First-principles data

Rb2TiBrCl5 (I4mm, tetragonal)
functional: r2SCANh
calculated band gap: 2.99 eV